* BaSr₂Tc₃O₉ in I4/mmm, transition: Néel: HSE06 fit to orders, Monte Carlo Néel temperature T_N from a fit to HSE06 energies of magnetic orderings 866 K